| compound | functional | remark | B_i migration barrier, [1-210] direction [eV] | B_i migration barrier, [10-1-1] direction [eV] |
|---|---|---|---|---|
| B grain-boundary diffusion in the (10-12)[1-210] symmetric tilt GB of HCP Ru | r2SCAN | this method missed its lab check | 0.86 | 2.50 |